[GGA-PBEsol] Fe3CoPdMn [P3m1]: magnetization M = 2.05 Bohr magnetons per atom
[r²SCAN] Co9InSn2 [P-3m1]: magnetization M = 1.15 Bohr magnetons per atom